Computed values

compound; case; functional; remark; quadrupole coupling C_Q of ¹⁷O [MHz]
amorphous InGaZnO4 of low density (5.24 g/cm³); O atom (bonded to 2 In and 1 Zn at 1.91 to 2.14 Å), defect-free, quenched sample 6; LAK on r2SCAN geometries; "such values missed their lab check; a learned potential made the glass"; 3.40